First-principles data

Crystal	Space group	System	Functional	Calculated band gap Eg [eV]
ordered Ga0.25In0.75Sb	Amm2	under uniaxial strain of +1.2% in the [010] direction	LDA	0.00